DFT results

crystal; symmetry; system; method; result; observed
α-SnO; P4/nmm; -; r2SCAN+rVV10; "ρ_calc 6.49 g/cm3; energy of cohesion 4.54 eV per atom"; density = 6.45 g/cm³ (tP4), cohesive energy = 837.1 kJ/mol (atomisation enthalpy at 298 K)
Cu2InGaTe4; I-4, #82; -; DFT (r2SCAN); "ρ_calc 5.92 g/cm3; energy above the convex hull of competing phases 4 meV atom⁻¹; energy of cohesion 3.11 eV per atom"; -
La2ZrO5; Pnma, #62; -; r2SCAN+rVV10; "ρ_calc 5.70 g/cm3; energy above the convex hull of competing phases 38 meV atom⁻¹; energy of cohesion 7.36 eV per atom"; -
Ba2ScInO5; Ima2; -; DFT (r2SCAN); "ρ_calc 5.74 g/cm3; energy above the convex hull of competing phases 10 meV atom⁻¹; energy of cohesion 5.60 eV per atom"; -
BiInO3; Pna21; -; DFT (r2SCAN); "ρ_calc 8.73 g/cm3; energy above the convex hull of competing phases 29 meV atom⁻¹; energy of cohesion 4.18 eV per atom"; -
BiTe; P-3m1; -; r2SCAN+rVV10; "ρ_calc 7.96 g/cm3; energy above the convex hull of competing phases 4 meV atom⁻¹; energy of cohesion 2.73 eV per atom; density of states at the Fermi energy 0.02 per eV per atom"; density = 8.16 g/cm³ (tsumoite, measured specific gravity)
orthorhombic CrB; -; no spin; DFT (r2SCAN); "ρ_calc 6.35 g/cm3; energy of cohesion 5.25 eV per atom; density of states at the Fermi energy 0.61 per eV per atom"; CrB (orthorhombic (ξ), Cmcm): density = 6.05 g/cm³ (pycnometry)
Ag2HgSe2; P2_1/c, #14; -; optB86b-vdW; "ρ_calc 8.39 g/cm3; energy above the convex hull of competing phases 14 meV atom⁻¹"; -
ZnFeSi2O6; C2/c; -; r2SCAN+U+rVV10; "ρ_calc 4.07 g/cm3; energy above the convex hull of competing phases 9 meV atom⁻¹"; -
CeRhIn5; P4/mmm, #123; -; DFT (r2SCAN); "ρ_calc 8.21 g/cm3; energy above the convex hull of competing phases -28 meV atom⁻¹; energy of cohesion 3.63 eV per atom; density of states at the Fermi energy 0.49 per eV per atom"; -
Mo16Ni31Ru; Fmm2, #42; -; DFT (r2SCAN); "ρ_calc 9.88 g/cm3; energy above the convex hull of competing phases 12 meV atom⁻¹; energy of cohesion 5.05 eV per atom; density of states at the Fermi energy 0.69 per eV per atom"; -
Rb2InGe4As7; Pmn2_1, #31; -; r2SCAN+rVV10; "ρ_calc 4.70 g/cm3; energy above the convex hull of competing phases 131 meV atom⁻¹; energy of cohesion 3.16 eV per atom; density of states at the Fermi energy 0.12 per eV per atom"; -
V4GaC3; P6_3/mmc, #194; -; DFT (PBEsol); "ρ_calc 6.33 g/cm3; energy above the convex hull of competing phases -4 meV atom⁻¹; density of states at the Fermi energy 0.32 per eV per atom"; -
L10 TiGa; P4/mmm; -; DFT (r2SCAN); "ρ_calc 6.33 g/cm3; energy of cohesion 4.29 eV per atom; density of states at the Fermi energy 0.611 per eV per atom"; -
SrBi3; Pm-3m, #221; -; DFT (r2SCAN); "ρ_calc 9.20 g/cm3; energy above the convex hull of competing phases 55 meV atom⁻¹; energy of cohesion 2.64 eV per atom; density of states at the Fermi energy 0.44 per eV per atom"; -
BaGa2GeSe6; P1, #1; -; r2SCAN+rVV10; "ρ_calc 5.14 g/cm3; energy above the convex hull of competing phases -7 meV atom⁻¹; energy of cohesion 3.83 eV per atom"; BaGa2GeSe6 (trigonal, R3): density = 5.201 g/cm³ (X-ray density)
Pd8OsSe15; R3, #146; -; r2SCAN+rVV10; "ρ_calc 7.78 g/cm3; energy above the convex hull of competing phases 167 meV atom⁻¹; energy of cohesion 3.69 eV per atom; density of states at the Fermi energy 0.56 per eV per atom"; -
Zr3CdO; Cmcm, #63; -; DFT (r2SCAN); "ρ_calc 7.33 g/cm3; energy above the convex hull of competing phases 29 meV atom⁻¹; energy of cohesion 5.41 eV per atom; density of states at the Fermi energy 0.56 per eV per atom"; -
TlUF6; Fm-3m; -; r2SCAN+rVV10; "ρ_calc 4.11 g/cm3; energy above the convex hull of competing phases 51 meV atom⁻¹; energy of cohesion 5.04 eV per atom"; -
FeCo2Ga3; P4/mmm, #123; -; DFT (r2SCAN); "ρ_calc 8.80 g/cm3; energy above the convex hull of competing phases 86 meV atom⁻¹; energy of cohesion 3.90 eV per atom; density of states at the Fermi energy 0.26 per eV per atom"; -
Mg2Cu3Zn; P-3m1, #164; -; r2SCAN+rVV10; "ρ_calc 6.08 g/cm3; energy above the convex hull of competing phases 102 meV atom⁻¹; energy of cohesion 3.01 eV per atom; density of states at the Fermi energy 0.27 per eV per atom"; -
SrIrAl4Si2; P4/mmm; -; DFT (r2SCAN); "ρ_calc 4.99 g/cm3; energy above the convex hull of competing phases -47 meV atom⁻¹; energy of cohesion 4.69 eV per atom; density of states at the Fermi energy 0.21 per eV per atom"; -
YScS2; R-3m, #166; -; r2SCAN+rVV10; "ρ_calc 4.28 g/cm3; energy above the convex hull of competing phases 20 meV atom⁻¹; energy of cohesion 5.89 eV per atom; density of states at the Fermi energy 0.48 per eV per atom"; -
Lu2Ni3Si; P6_3/mmc, #194; -; DFT (r2SCAN); "ρ_calc 10.47 g/cm3; energy above the convex hull of competing phases -7 meV atom⁻¹; energy of cohesion 5.22 eV per atom; density of states at the Fermi energy 0.42 per eV per atom"; -
CsCl-type TaMo; -; -; DFT (r2SCAN); "ρ_calc 13.83 g/cm3; energy above the convex hull of competing phases -8 meV atom⁻¹; energy of cohesion 6.99 eV per atom; density of states at the Fermi energy 0.57 per eV per atom"; -
La2CuSi2; C2/m, #12; -; DFT (r2SCAN); "ρ_calc 5.73 g/cm3; energy above the convex hull of competing phases 30 meV atom⁻¹; energy of cohesion 4.92 eV per atom; density of states at the Fermi energy 0.58 per eV per atom"; -
BaIn2; Imma, #74; -; DFT (r2SCAN); "ρ_calc 6.23 g/cm3; energy above the convex hull of competing phases -74 meV atom⁻¹; energy of cohesion 2.93 eV per atom; density of states at the Fermi energy 0.19 per eV per atom"; -
Ho2Pd2Pb; P4/mbm, #127; -; DFT (r2SCAN); "ρ_calc 11.37 g/cm3; energy above the convex hull of competing phases -43 meV atom⁻¹; density of states at the Fermi energy 0.53 per eV per atom"; -
Ba2Ta2O7; Cmcm, #63; -; r2SCAN+rVV10; "ρ_calc 7.77 g/cm3; energy above the convex hull of competing phases 20 meV atom⁻¹; energy of cohesion 7.08 eV per atom"; -
Rb3Nb(O2)4; I-42m, #121; -; DFT (r2SCAN); "ρ_calc 3.95 g/cm3; energy above the convex hull of competing phases 80 meV atom⁻¹; energy of cohesion 4.14 eV per atom"; -
Th5Sn3; P6_3/mcm, #193; -; r2SCAN+rVV10; "ρ_calc 10.19 g/cm3; energy above the convex hull of competing phases 14 meV atom⁻¹; energy of cohesion 5.84 eV per atom; density of states at the Fermi energy 0.53 per eV per atom"; -
AgIn2AsSe2; I-4m2, #119; -; DFT (r2SCAN); "ρ_calc 5.59 g/cm3; energy above the convex hull of competing phases 10 meV atom⁻¹; energy of cohesion 3.07 eV per atom"; -